DFT results

crystal  space group  case  method  result
Ca4Ge2S3  P63/mmc  -  DFT-HSE06  computed electronic band gap 1.23 eV
Ca2MgTe3(10-1) surface  C2/m, no. 12  -  r2SCAN+rVV10  ionization potential (IP) 5.00 eV
Ra2SnO4  I4/mmm, no. 139  -  DFT-r2SCAN  mean atomic volume 17.4 Å³ per atom
OsTeSe(100) surface  P213, no. 198  -  DFT-r2SCAN  ionization potential (IP) 4.93 eV
Ca6Au2Si9  Fmmm, no. 69  -  DFT-r2SCAN  magnetic moment 0.00 Bohr magnetons per atom
Mg2Al2Si6C7O3  P-3m1, no. 164  -  an optimally tuned hybrid  computed electronic band gap 2.62 eV
LiBaP(10-11) surface  P63/mmc, no. 194  -  DFT-r2SCAN  surface energy γ 0.60 J/m^2
Y7As3Se6  R-3, no. 148  -  DFT-r2SCAN  mass density 5.00 g cm⁻³; energy above the convex hull of competing phases 6 meV per atom; cohesive energy Ec 5.34 eV per atom
Sr4SiTeSe  I212121, no. 24  -  DFT-r2SCAN  mass density 4.25 g cm⁻³; energy above the convex hull of competing phases 73 meV per atom; cohesive energy Ec 3.76 eV per atom
MoTeO6  R-3, no. 148  -  r2SCANh  magnetic moment 0.00 Bohr magnetons per atom
Ca4Al2Sb2Se3  R-3m, no. 166  -  DFT-HSE06  computed electronic band gap 1.24 eV
LaInN2  Pna21, no. 33  point defect Mg(In)  the study of a defect in HSE06 (with r2SCAN's lattice and size correction)  donor ionisation energy EC − ED calculated with HSE06 1.50 eV; HSE06 acceptor ionisation energy of the defect, measured from the top of the valence band 0.81 eV; HSE06-calculated depth ΔE of the deepest defect level from the closer of Ec and Ev 0.81 eV